Q: What does LDA give for Mg5S4Se (I4/mmm)?
A: The energy of formation is -1.5 eV per atom.

Task: estimate the PBEsol result for the Cd2HgTe3 (010) surface (Cmc2_1) (11.9 Å thin film).
Answer: ionization potential 5.1 eV